Computed values

Cl interface diffusion at the Cu(111) ∥ α-Al₂O₃(0001) CSL interface (Al-terminated), 13:4 lattice match, 13.9° rotation, strains of -4.2% and -4.2% in Al₂O₃ by PBEsol (remark: the same calculation in r2SCAN missed its lab check; an idealized interface; the cell's two interfaces act on each other across the thin layer) -> energy of substitutional Cl relative to the lowest-energy Cl configuration there 0.32 eV
Cl diffusion along a Σ9 symmetric tilt grain boundary in bcc Mo with (114) boundary plane and [11̄0] tilt axis by RPBE (remark: the same calculation in r2SCAN missed its lab check) -> energy of substitutional Cl relative to the lowest-energy Cl configuration there 0.49 eV, relative energy of the substitutional Cl–vacancy pair on Mo sites, referenced to the most stable Cl state there 1.34 eV, energy penalty for Cl as an interstitial or interstitialcy relative to its most stable state there 0.00 eV
diffusion of Cl in the plane of the coincidence interface of Rh(111) with Si-terminated 3C-SiC(111), 4:3 lattice match, 30° rotation, strains of 0.7% and 0.7% in SiC by PBEsol (remark: the same calculation in r2SCAN missed its lab check; an idealized interface) -> energy of substitutional Cl relative to the lowest-energy Cl configuration there 0.00 eV, relative energy of the substitutional Cl–vacancy pair on Rh sites, referenced to the most stable Cl state there 0.21 eV, energy penalty for Cl as an interstitial or interstitialcy relative to its most stable state there 1.97 eV